Relaxed structures from a DFT study of the reaction Al-O + HCl → Al-Cl + H-O of one molecule with one Al-O bond in amorphous Al2SiO5

They can include metastable forms, forms that only their symmetry keeps from distorting, and reference structures, such as a clean host or a free molecule. Many lattices were held, and may come from another functional. Learned potentials proposed many of the starting structures, and made any amorphous part.

A cell of the film with the gas or its products, at a minimum along the reaction's path (28 Al, 1 Cl, 1 H, 70 O and 14 Si atoms), relaxed in r2SCAN+rVV10:
114
Lattice="11.0831 -0.0884 0.2983 -0.0924 10.9986 0.2826 0.3009 0.2823 11.0026" pbc="T T T"
O 2.873 7.284 0.846
Si 1.654 8.345 0.833
O 4.786 0.004 1.021
O 0.159 1.459 0.991
Si 4.165 6.309 1.006
O 0.276 7.673 1.258
Al 6.776 7.722 1.297
Al 1.699 1.94 1.434
O 8.924 10.65 1.41
Al 9.575 1.297 1.464
O 9.508 4.827 1.788
O 5.348 7.025 1.811
O 2.002 9.563 1.821
O 7.115 3.226 1.933
O 3.814 5.061 1.938
Al 9.878 6.73 1.916
O 8.436 7.787 1.881
O 6.601 9.339 2.132
O 1.825 3.501 2.346
Al 8.355 9.444 2.489
O 4.424 2.578 2.579
Si 5.478 10.439 2.617
Si 3.417 3.795 2.771
Al 8.541 3.834 2.905
O 6.463 0.615 2.953
O 2.106 0.902 2.986
O 9.216 2.112 3.034
Al 6.069 2.287 3.001
Al 2.681 10.202 3.253
O 4.334 9.825 3.519
O 9.841 6.603 3.677
Al 0.942 4.177 3.851
O 7.714 5.031 3.904
O 1.307 5.842 4.054
O 8.859 9.736 4.084
O 0.743 2.47 4.436
O 3.212 4.026 4.362
O 10.093 4.041 4.416
Al 0.153 7.059 4.368
O 0.158 8.792 4.446
Si 1.417 0.871 4.559
Al 10.049 2.184 4.622
O 6.642 2.805 4.618
O 10.862 0.264 4.823
Al 9.114 5.541 4.986
O 2.122 10.285 4.996
Si 10.099 9.745 5.068
Al 6.609 4.604 5.241
O 5.312 6.01 5.165
Al 3.953 4.878 5.656
Al 7.152 1.606 5.831
O 4.008 8.199 5.836
O 6.764 8.246 5.8
Cl 4.657 0.681 5.999
O 8.947 1.947 5.977
O 7.078 10.894 5.981
O 10.24 6.463 6.073
Si 5.365 7.401 6.119
O 1.851 1.231 6.158
H 3.465 1.206 6.246
O 7.899 5.145 6.333
Al 2.581 9.056 6.266
O 5.267 3.929 6.417
Si 7.534 9.486 6.513
O 9.288 9.551 6.563
O 2.754 5.263 6.754
O 1.198 8.107 6.935
O 6.923 2.266 7.495
Si 1.083 1.215 7.589
Al 9.041 2.226 7.735
O 5.449 6.909 7.651
Al 10.662 6.98 7.673
Si 5.747 3.388 7.911
O 2.742 9.814 7.885
O 11.057 2.321 7.955
O 0.487 5.639 8.03
Al 8.056 5.183 8.129
O 7.482 9.366 8.132
O 0.259 10.752 8.067
Si 2.134 5.502 8.181
O 9.271 3.876 8.282
O 8.943 6.653 8.508
Al 1.155 9.126 8.491
Al 9.593 10.07 8.477
O 9.014 0.714 8.614
O 4.352 2.976 8.626
O 6.531 4.536 8.673
O 2.151 1.455 8.757
Al 10.998 3.897 8.875
O 1.998 4.005 8.943
O 2.831 6.706 8.945
O 10.558 8.365 8.852
Al 4.561 7.012 9.141
Si 2.968 2.709 9.433
Al 3.523 9.957 9.439
O 4.425 0.423 9.549
O 4.861 8.789 9.518
Al 6.575 9.249 9.618
Al 9.082 7.816 9.927
O 1.98 9.257 10.217
O 9.122 9.642 10.16
Al 8.666 0.28 10.406
O 7.32 7.948 10.545
O 6.786 10.826 10.473
Si 5.576 0.821 10.583
O 6.129 2.317 10.594
O 10.792 4.141 10.564
O 4.945 6.119 10.554
O 8.179 4.744 10.674
O 3.008 2.525 11.017
O 9.915 6.71 11.028
O 8.798 2.012 11.058
Si 9.671 5.094 11.145
Al 7.482 3.225 11.177

A cell of the film after the reaction (28 Al, 1 Cl, 1 H, 70 O and 14 Si atoms), relaxed in r2SCAN+rVV10:
114
Lattice="11.0831 -0.0884 0.2983 -0.0924 10.9986 0.2826 0.3009 0.2823 11.0026" pbc="T T T"
Si 1.557 8.327 0.821
O 2.609 7.084 0.856
O 0.147 1.541 1.001
Si 4.039 6.327 1.026
Al 6.632 7.895 1.023
O 4.8 0.157 1.118
O 0.111 7.809 1.259
Al 9.56 1.347 1.438
Al 1.707 1.984 1.419
O 8.945 10.698 1.371
O 5.173 7.298 1.59
O 9.412 4.878 1.713
O 8.276 7.787 1.708
Al 9.748 6.775 1.834
O 2.081 9.488 1.806
O 7.102 3.264 1.908
O 6.597 9.47 1.964
O 3.979 5.175 2.149
O 1.88 3.567 2.289
Al 8.349 9.429 2.362
O 4.443 2.625 2.649
Si 5.513 10.498 2.643
Si 3.44 3.846 2.797
O 2.147 0.908 2.941
Al 8.529 3.877 2.879
O 6.511 0.648 2.998
O 9.184 2.149 3.001
Al 6.097 2.314 3.002
Al 2.72 10.189 3.231
O 4.388 9.85 3.545
O 9.735 6.65 3.602
Al 0.985 4.215 3.819
O 7.659 5.038 3.895
O 8.896 9.677 3.949
O 1.267 5.898 3.957
Al 0.094 7.095 4.24
O 10.086 4.077 4.345
O 0.226 8.816 4.306
O 0.769 2.503 4.375
O 3.106 4.074 4.374
Si 1.453 0.888 4.523
Al 10.082 2.213 4.549
O 6.659 2.796 4.624
O 10.888 0.291 4.677
Al 9.081 5.561 4.942
Si 10.153 9.761 4.914
O 2.159 10.296 4.97
Al 6.602 4.589 5.26
O 5.324 6.063 5.355
Al 3.919 4.912 5.637
Al 7.253 1.613 5.796
O 6.763 8.289 5.769
O 7.236 10.926 5.834
O 3.951 8.19 5.906
O 9.017 1.988 5.951
O 10.206 6.516 5.979
O 1.825 1.208 6.116
Si 5.362 7.514 6.183
O 5.186 3.874 6.319
O 7.914 5.101 6.321
Al 2.509 9.076 6.282
Si 7.662 9.51 6.381
O 9.382 9.55 6.399
O 2.774 5.341 6.76
O 1.13 8.103 6.921
O 6.798 2.214 7.415
Si 1.085 1.165 7.536
Al 10.602 6.987 7.6
Al 9.208 2.189 7.693
Cl 5.278 10.49 7.71
Si 5.667 3.354 7.82
O 11.061 2.3 7.929
O 0.412 5.607 7.932
O 5.525 7.309 7.858
O 2.608 9.82 7.909
O 7.748 9.259 8.024
O 0.18 10.75 8.048
Al 8.036 5.117 8.129
Si 2.042 5.49 8.137
O 9.248 3.82 8.284
O 8.905 6.606 8.446
O 6.422 4.563 8.532
Al 1.062 9.121 8.505
Al 9.519 10.034 8.462
O 8.946 0.706 8.567
O 4.284 2.936 8.554
O 2.077 1.436 8.759
O 10.458 8.368 8.787
Al 10.984 3.88 8.863
O 1.928 3.983 8.873
Al 6.246 8.743 8.922
O 2.672 6.692 8.951
H 6.78 0.272 9.069
Al 4.344 6.972 9.28
Si 2.914 2.688 9.392
Al 3.475 9.984 9.438
O 4.192 0.477 9.789
Al 8.985 7.846 9.831
O 4.631 8.671 9.772
O 1.884 9.24 10.222
O 9.11 9.666 10.191
O 7.187 7.985 10.273
O 6.709 11.099 10.329
Al 8.681 0.302 10.39
O 10.749 4.177 10.537
O 5.994 2.468 10.618
O 8.121 4.759 10.562
O 4.758 5.97 10.602
Si 5.415 0.981 10.658
O 9.844 6.744 10.939
O 8.751 2.044 11.033
O 2.976 2.603 10.984
Si 9.605 5.133 11.07
Al 7.435 3.263 11.157
